| crystal | symmetry | system | method | result |
|---|---|---|---|---|
| Co3AgCu | Pm, no. 6 | Au substituting for Cu (Au_Cu) (site 2 of 2), 1 in 8 | PBEsol | lattice constant a 2.565 Å; lattice constant b 4.178 Å; lattice constant c 11.35 Å; mean distance from the doped site to its 12 nearest neighbours 2.589 Å; change in volume per atom 1.305 % |
| HfNiAl5 | P4/mmm | Ti substituting for Hf, 1 in 4 | optB88-vdW | density of states within about 0.4 eV of the Fermi level 0.393 states/eV per atom |